Calculated properties

K2ThI6 (space group P-31m) was studied in vdW-DF-cx, where its formation energy equals -1.33 eV/atom.
V4SeS8I4 (space group P4/nmm) was studied in r²SCAN+rVV10, where its formation energy equals -0.74 eV/atom.
IrSi5As3 (space group P1) was studied in LDA, where its formation energy equals -0.24 eV/atom.
Pb3BrF5 (space group P21/m) was studied in PBE, where its formation energy equals -2.11 eV/atom.